crystal & system & functional & remark & Zn 2p3/2 core ionization energy (relative to the vacuum level of the surface with no adsorbate, calibrated using one experimental peak) [eV] \\
\hline
wurtzite ZnO(10-10) fluorinated to 11.9 F/nm² & surface Zn atom (bonded to O and 2 F, and to 2 F of the adsorbate; 2.7 Å below the adsorbate-free surface's top heavy atom) beside reacted NF3 (split into NO (with O from the slab, with no bond to the surface) and 3 × F (on Zn)), adsorption density 0.75 nm⁻² & HSE06 ΔSCF on r2SCAN+rVV10 geometries & its lab check passed, but had no case like this; the surface is metastable, as it has a lower form; its calibration, in a metal, may not carry over; other products may be lower & 1029.07 \\